Simulation summary

Compound	System	Functional	Surface energy γ [J/m²]
L12 hafnium trialuminide	(111) facet, thickness t = 11.7 Å	PET-OMAD-S (machine-learned potential)	1.22